Computed values

According to r2SCAN, TbDyCu2O2Se2 in P4mm (remark: 4f levels left out) has a computed band gap of 1.74 eV.
According to HSE06, MgMn₂Se₄ in Fd3̄m has a computed gap of one spin of 2.70 eV.